First-principles data

We ran HISS on tetragonal Pb$_2$SeTe$_2$Zn in #119 and found that its electron effective mass is 0.49 m_0.